Within PBE against the same mixture, BaCu2Sn2 (space group C2/m) (compare: mixture) is found to have a ΔE_PBE vs. competing-phase mixture of 5 meV per atom.